According to DFT (r2SCAN), Y3Co4Al12 (P63/mmc) has a Drude plasma frequency of 1.99 eV, an RMS Fermi velocity of 2.88 ×10⁵ m/s, an electrical resistivity times electron MFP of 41.0 ×10⁻¹⁶ Ω m², a min. plasma freq. of 1.81 eV, a ħω_p (max) of 2.07 eV and a resistivity × MFP along the best axis of 38.8 ×10⁻¹⁶ Ω m².
According to DFT (r2SCAN), La2PdPtAu (P21/m) has a mean Bader charge on lanthanum atoms of 1.52 e, a mean Bader charge on palladium atoms of -0.59 e, a mean Bader charge on platinum atoms of -1.26 e and a mean Bader charge on gold atoms of -1.18 e.
According to r2SCAN+rVV10, C12H15ClN2OS (P-1) has a volume per atom of 10 Å³/atom.
According to DFT (r2SCAN), Sc<sub>4</sub>Se<sub>5</sub>S (#12) has an elastic stiffness constant C<sub>44</sub> of 30.1 GPa, an elastic stiffness constant C<sub>55</sub> of 24.4 GPa, an elastic stiffness constant C<sub>66</sub> of 35.3 GPa, an elastic stiffness constant C<sub>15</sub> of -2.1 GPa, an elastic stiffness constant C<sub>25</sub> of -3.4 GPa and an elastic stiffness constant C<sub>35</sub> of -6.2 GPa.
At the DFT (r2SCAN) level, Pb<sub>3</sub>Th<sub>5</sub> (#193) shows a mean imaginary part of the interband dielectric function from 800 to 2500 nm of 36.
At the r2SCAN+rVV10 level, Ba<sub>3</sub>TeS<sub>2</sub> (#71) shows an electron density-of-states effective mass of 0.89 mₑ, a N<sub>c</sub> at 300 K of 2.1e+19 cm⁻³, an energy separation to the next conduction band of 0.41 eV, a m<sub>h</sub>* of 0.74 mₑ, a hole density-of-states effective mass of 0.87 mₑ and a N<sub>V</sub> (300 K) of 2.1e+19 cm⁻³.
At the DFT (r2SCAN) level, YLa<sub>5</sub>S<sub>6</sub> (#12) shows a bulk resistivity times mean free path along the axis where the product is largest of 13.1 ×10⁻¹⁶ Ω m².
According to r2SCAN+U, NiGeAsO6 (P-31c) has a main component V<sub>zz</sub> of the EFG tensor at O of -7.95 ×10²¹ V/m², a η of the EFG at O of 0.81, an absolute value of eQV_zz/h at the oxygen nucleus of 4.92 MHz and a highest NQR transition frequency for O of 1.34 MHz.
At the DFT (r2SCAN) level, monazite-type CaSO4 (P21/c) shows a shortest S–O bond length of 1.47 Å and a shortest Ca–O bond length of 2.42 Å.
According to DFT (r2SCAN), TlNaSiO₄ (#62) has a main component V<sub>zz</sub> of the EFG tensor at Si of -1.66 ×10²¹ V/m² and a η of the EFG at Si of 0.71.
At the r2SCAN+rVV10 level, PaPr<sub>2</sub>Rb<sub>2</sub>Se<sub>6</sub> (#12) shows a volume per atom of 35 Å³/atom.
At the DFT (r2SCAN) level, Mn24Ni5 (C2) shows a volume per atom of 13 Å³/atom.
At the hybrid DFT (HSE06) level, Co<sub>5</sub>P<sub>8</sub>O<sub>28</sub> (#2) shows a magnitude of the largest Co magnetic moment within atomic spheres of 3.06 Bohr magnetons and a magnitude of the largest O magnetic moment within atomic spheres of 0.17 Bohr magnetons.
According to DFT (r2SCAN), Au<sub>2</sub>IrCoLa<sub>8</sub> (#10) has a main component V<sub>zz</sub> of the EFG tensor at Co of 13.9 ×10²¹ V/m², a η of the EFG at Co of 0.08, an absolute value of eQV_zz/h at the cobalt nucleus of 141 MHz and a highest NQR transition frequency for Co of 30.3 MHz.
According to DFT (r2SCAN), TaZr<sub>5</sub>C<sub>6</sub> (#12) has an absorption cross section per particle volume (C<sub>abs</sub>/V) for a small sphere immersed in water, 400 to 700 nm of 13 μm²/μm³ and an absorption cross section per particle volume (C<sub>abs</sub>/V) for a small sphere immersed in water, 700 to 1350 nm of 7.7 μm²/μm³.
According to DFT (r2SCAN), Al<sub>3</sub>NiCa<sub>2</sub> (#194) has an ε<sub>2</sub> at 0.5 eV excluding the intraband (Drude) term of 41, an ε<sub>2</sub> at 0.75 eV excluding the intraband (Drude) term of 38, an ε<sub>2</sub> at 1 eV excluding the intraband (Drude) term of 30, an ε<sub>2</sub> at 1.25 eV excluding the intraband (Drude) term of 30, an ε<sub>2</sub> at 1.5 eV excluding the intraband (Drude) term of 27 and an ε<sub>2</sub> at 2 eV excluding the intraband (Drude) term of 20.